Calculated properties

compound	space group	functional	compressional wave speed in the polycrystal [km/s]	polycrystalline transverse sound velocity [km/s]	θ_D from the elastic constants C_ij [K]
Ti7Fe16AlSi8	Fm-3m, no. 225	r²SCAN, from the elastic constants	8.25	4.86	718
LaThN2I	I4mm	r²SCAN+rVV10, from the elastic constants	3.43	1.91	198
Lu6YOs3	P4/mmm, no. 123	r²SCAN, from the elastic constants	3.25	1.83	205
NaAuSe	Pnma, no. 62	r²SCAN+rVV10, from the elastic constants	2.18	1.08	122